Pd$_{2}$Si (110) surface (Fm$\bar{3}$m, #225), slab thickness = 12.0 Å by PBEsol => surface energy 1.33 J/m²
HfTi$_{3}$Mo$_{4}$N$_{4}$ (I4mm, #107) by r2SCAN => density 8.661 g/cm³, mean distance to the nearest neighbour 2.110 Å, lattice constant a 4.379 Å, lattice constant c 15.24 Å, mean distance from Hf to its 5 nearest neighbours 2.188 Å, mean distance from Ti to its 5 nearest neighbours 2.171 Å